the gas-phase ligand exchange SnCl4 + AlH(CH3)2 → SnHCl3 + Al(CH3)2Cl by ωB97X-D3(BJ) => new Sn–H bond length in the first product 1.69 angstrom, MBO(Sn–H) for the new bond in the first product 0.91, first product's Hirshfeld charge on tin 0.55 e, r(Al–Cl) for the bond formed in the second product 2.11 angstrom, MBO of the newly formed Al–Cl bond in product 2 1.14, net charge on Al in the second product from Hirshfeld population analysis 0.58 e
gaseous SnH2Et2⁺, doublet, cation of: diethyldihydridotin by ωB97X-D3(BJ) => tin–hydrogen distance (centre to ligand) 1.692 angstrom, shortest central atom–ligand distance d(Sn–C) 2.112 angstrom, max. central atom-ligand distance d(Sn-C) 2.456 angstrom, angle C-Sn-C 98 deg, minimum C-Sn-H angle 96 deg, θ_max(C–Sn–H) 121 deg